Simulation summary

| crystal | case | method | remark | result |
|---|---|---|---|---|
| the reaction COOH* → CO* + OH* on Si-terminated PtSi(011) (axes b < a < c) | - | optB88-vdW//rev-vdW-DF2 | not checked against measurements | reaction energy relative to isolated adsorbed species, without coadsorbate interactions -0.79 eV |
| the gas-phase dissociation nPrOH → nPr + OH | parent molecule: 1-propanol | CCSD(T)//ωB97X-D3(BJ) | not checked against measurements | 0 K bond dissociation energy 3.97 eV |